compound  space group  case  functional  calculated E_g [eV]
Cd4SSe3  P3m1  -  LDA+U  0.4
Al₃AuSc₂  R-3m  -  HSE  0.0
SrB2C2  I4/mcm  on the lattice of CaB2C2  PBEsol+D3(BJ)  0.0
Au₂K₃I  P4/mmm  -  N12-SX  0.7